compound, space group, system, method, remark, result
K4H3F, I4/mmm, -, r²SCAN, -, lowest optical phonon at the zone centre (negative if imaginary) 88.10 cm⁻¹
Ca2RuNiGe2, P-4m2, -, PET-OMat-S (machine-learned potential), -, shear modulus (Hill average) 38.79 GPa; Young's modulus (Hill average) 96.14 GPa; elastic constant C11 122.7 GPa; elastic constant C12 44.05 GPa; elastic constant C13 42.61 GPa; elastic constant C33 70.26 GPa
LiSr2NSe, P4/mmm, -, MS2, -, computed smallest direct gap 0.575 eV
Cd4HgS3Te2, R3m, -, r²SCAN, -, lowest optical phonon at the zone centre (negative if imaginary) 19.77 cm⁻¹
magnesium yttrium carbide (MgY3C), Pm-3m, -, r2SCAN-L, -, energy of formation -0.31 eV/atom
MgGe2O5, Cmcm, -, GGA-PBEsol, -, energy of formation -1.97 eV/atom
Pr2Mn4Si3Ge, Amm2, -, GGA-PBEsol, -, volume 15.7 Å³/atom
MgPt2In intermetallic, P4/mmm, -, PET-OMat-S (machine-learned potential), without LO-TO splitting, top optical phonon 264 cm-1
cesium platinum phosphide (Cs2PtP2), Cmcm, -, SCAN, doubtful: it includes the strain energy of another functional's geometry, energy of formation -0.69 eV/atom
AgLaCu intermetallic, P4/nmm, on the lattice of MgLaCu, GGA-PBEsol, -, resistivity from phonons at 300 K (in the basal plane) 36.72 μΩ cm; resistivity from phonons at 300 K (along c) 79.83 μΩ cm; electron-phonon coupling constant λ 0.635; electrons' mean free path at 300 K 3.212 nm
Ta3Ge4Si2, C222, -, r²SCAN, -, electron-phonon coupling constant λ 0.673; electrons' mean free path at 300 K 4.925 nm
ScZrRuRh intermetallic, F-43m, -, r²SCAN, -, phonon-limited resistivity at 300 K 10.5 μΩ cm